Calculated properties

1. Bi_ad on free-standing ML 2H-MoSe2: hybrid DFT (HSE06) (remark: lacks dispersion, which matters here; not checked against measurements) binding energy of the free neutral atom to the sheet (positive if bound) 0.07 eV
2. Mo_ad on free-standing ML 2H-WS2: rev-vdW-DF2 (remark: the same atoms are lower as another defect; not checked against measurements) binding energy of the free neutral atom to the sheet (positive if bound) 1.02 eV
3. aluminum adatom on free-standing single-layer 1T-PtS2: hybrid DFT (HSE06) (remark: the same atoms are lower as another defect; not checked against measurements) binding energy of the free neutral atom to the sheet (positive if bound) 2.23 eV
4. nickel adatom on free-standing single-layer 1T-PtSe2: r2SCAN+rVV10 (remark: not checked against measurements) binding energy of the free neutral atom to the sheet (positive if bound) 2.71 eV
5. hydrogen ad-atom on a free-standing InSe sheet one layer thick: hybrid DFT (HSE06) (remark: the same atoms are lower as another defect; not checked against measurements) binding energy of the free neutral atom to the sheet (positive if bound) 0.56 eV
6. antimony adatom on free-standing single-layer 1T-ZrSe2: hybrid DFT (HSE06) (remark: not checked against measurements) binding energy of the free neutral atom to the sheet (positive if bound) 0.60 eV
7. Al adatom on free-standing phosphorene: r2SCAN+rVV10 (remark: not checked against measurements) binding energy of the free neutral atom to the sheet (positive if bound) 2.12 eV
8. oxygen adatom defect on an unsupported 2H-WSe2 monolayer with 4% in-plane biaxial tensile strain: r2SCAN+rVV10 (remark: the same atoms are lower as another defect; not checked against measurements) binding energy of the free neutral atom to the sheet (positive if bound) 2.49 eV
9. intralayer W interstitial in free-standing monolayer Janus 2H-WSSe: hybrid DFT (HSE06) (remark: the same atoms are lower as another defect; not checked against measurements) binding energy of the free neutral atom to the sheet (positive if bound) 1.60 eV
10. tin adatom on free-standing single-layer 1T-SnSe2: r2SCAN+rVV10 (remark: depends on the cell's size; a carrier spreads over the cell; not checked against measurements) binding energy of the free neutral atom to the sheet (positive if bound) 3.14 eV
11. in-layer S interstitial in free-standing TiS3 monolayer: r2SCAN+rVV10 (remark: the same atoms are lower as another defect; not checked against measurements) binding energy of the free neutral atom to the sheet (positive if bound) 0.64 eV
12. interstitial Ni inside the layer in free-standing monolayer 2H-MoS2: hybrid DFT (HSE06) (remark: the same atoms are lower as another defect; not checked against measurements) binding energy of the free neutral atom to the sheet (positive if bound) -3.59 eV
13. W atom at an interstitial site inside a suspended 2H-WTe2 monolayer: r2SCAN+rVV10 (remark: not checked against measurements) binding energy of the free neutral atom to the sheet (positive if bound) 5.93 eV
14. an adatom of O on free-standing monolayer arsenene (buckled honeycomb): r2SCAN+rVV10 (remark: depends on the cell's size; not checked against measurements) binding energy of the free neutral atom to the sheet (positive if bound) 4.02 eV
15. C interstitial within a freestanding 1T-HfS2 monolayer: r2SCAN+rVV10 (remark: the same atoms are lower as another defect; not checked against measurements) binding energy of the free neutral atom to the sheet (positive if bound) 3.52 eV
16. potassium adatom on free-standing single-layer 1T-SnS2: r2SCAN+rVV10 (remark: depends on the cell's size; not checked against measurements) binding energy of the free neutral atom to the sheet (positive if bound) 2.90 eV